We ran r2SCAN on monoclinic Pt$_2$Ge$_2$TeS (P2$_1$) (at 20 gigapascals) and found that its lowest zone-center optical phonon frequency (negative if imaginary) is 100.2 cm⁻¹.

When trigonal InSc$_2$Y$_3$N$_6$ (P3m1) is calculated with PET-OMat-S (machine-learned potential), the E$_f$ is -1.47 eV/atom.

We ran r2SCAN on Cs2NbO3F (I4mm) (remark: without LO-TO splitting) and found that its highest-frequency Γ mode without LO–TO splitting is 804 cm⁻¹.

When Ga2Al2P3As (P3m1) (on the lattice of Ga2Al2P3Sb) is calculated with PBEsol (remark: without LO-TO splitting), the highest-frequency Γ mode without LO–TO splitting is 412 cm⁻¹.

When cubic Ca$_3$BaSe$_4$ (Pm$\bar{3}$m) is calculated with PET-OMAD-S (machine-learned potential), the K$_0$ is 48 GPa.

When orthorhombic Cd$_2$MgTe$_3$ (Cmc2$_1$) (-0.75% [001] uniaxial strain) is calculated with DSH, the calculated bandgap is 2.62 eV.

When Zr5Al2 (C2/m) (at 6 GPa) is calculated with r²SCAN+rVV10, the calculated bandgap is 0.00 eV.

When Au2AgZn (R-3m) is calculated with MACE-MPA-0 (machine-learned potential), the K$_0$ is 100 GPa.

When rhombohedral Ga$_2$In$_2$P$_3$Sb (R3m) is calculated with v2-sregTM, the D(E) averaged from about 0.2 eV below to about 0.2 eV above E$_F$ is 0.025 states/eV per atom.

We ran r2SCAN on tetragonal LiAg$_9$ (P4/mmm) and found that its lowest zone-center optical phonon frequency (negative if imaginary) is 29.82 cm⁻¹.

We ran SevenNet-0 (machine-learned potential) on orthorhombic NbV$_2$Sb (Ama2) and found that its lowest zone-center optical phonon frequency (negative if imaginary) is 78.02 cm⁻¹.

When trigonal AlGaPN (P3m1) is calculated with PET-OMat-S (machine-learned potential) (remark: without LO-TO splitting), the highest-frequency Γ mode without LO–TO splitting is 644 cm⁻¹.

We ran r²SCAN+rVV10 on tetragonal Al$_5$AgCu$_4$ (P4/mmm) and found that its D(E) averaged from about 0.2 eV below to about 0.2 eV above E$_F$ is 0.300 states/eV per atom.

When rhombohedral InYAgNaI$_6$ (R3) is calculated with GLLB-SC, the calculated direct gap E$_g$,dir is 3.974 eV.

When BaAg2As2 (I4/mmm) (on the lattice of BaAg2Si2) is calculated with r2SCAN, the D(E) averaged from about 0.2 eV below to about 0.2 eV above E$_F$ is 0.254 states/eV per atom.

We ran PBEsol on trigonal MgCaS$_2$O$_8$ (P$\bar{3}$m1) and found that its mean atomic volume is 12.3 Å^3/atom.

We ran r2SCAN on trigonal Pb$_2$SnSSe$_2$ (P$\bar{3}$m1) (remark: without LO-TO splitting) and found that its highest-frequency Γ mode without LO–TO splitting is 204 cm⁻¹.

When B5N2P2As (I-4m2) (-1% uniaxial strain along [001]) is calculated with HSE06, the mean strain normal to the load axis is 0.215 %.

When trigonal YLu$_3$O$_6$ (P3m1) is calculated with DD-r²SCANH, the calculated bandgap is 6.74 eV.

We ran r2SCAN on InGaBi2 (I-42d) and found that its E$_f$ is -0.05 eV/atom.

When orthorhombic WTi (Imma) is calculated with LAK, the D(E) averaged from about 0.2 eV below to about 0.2 eV above E$_F$ is 1.061 states/eV per atom and the mean carrier speed at the Fermi energy is 3.328 10⁵ m/s.

We ran PBEsol on NaLuP2O6 (R3) and found that its Debye temperature (elastic) is 258.9 K.

We ran PBEsol on trigonal Sn$_2$Ge$_4$SeTe$_5$ (P3m1) and found that its G$_H$ is 28.50 GPa, its Young's modulus (Voigt–Reuss–Hill average) is 69.98 GPa, its C$_{11}$ is 96.63 GPa, its C$_{12}$ is 19.63 GPa and its C$_{13}$ is 27.44 GPa.

When Ba2IrO3 (Immm) is calculated with vdW-DF-cx, the D(E) averaged from about 0.2 eV below to about 0.2 eV above E$_F$ is 0.273 states/eV per atom.

When tetragonal RuMo$_2$W$_3$ (P4/mmm) is calculated with TPSS, the E$_f$ is 0.12 eV/atom.

We ran PBEsol on cubic RuMn$_4$Ta (F$\bar{4}$3m) (biaxially strained by +1% in the (111) plane) (remark: without LO-TO splitting) and found that its highest-frequency Γ mode without LO–TO splitting is 303 cm⁻¹.

When hexagonal ZnPtMg$_4$Ge$_2$ (P$\bar{6}$m2) is calculated with HSE06, the E$_f$ is -0.27 eV/atom.

We ran PBEsol on orthorhombic ZnAl$_2$Mo$_3$V$_6$ (Immm) and found that its mean atomic volume is 13.8 Å^3/atom.

When hexagonal SrLiP (P$\bar{6}$m2) is calculated with sX-LDA (remark: without LO-TO splitting), the highest-frequency Γ mode without LO–TO splitting is 440 cm⁻¹.

When MnP-type RuP is calculated with HSE06, the calculated bandgap is 0.00 eV.

When cubic InScLuMg (F$\bar{4}$3m) is calculated with AM05, the mean atomic volume is 22.9 Å^3/atom.

When tetragonal NaRbH$_2$Cl$_4$ (I422) is calculated with SevenNet-0 (machine-learned potential), the lowest zone-center optical phonon frequency (negative if imaginary) is -774.4 cm⁻¹.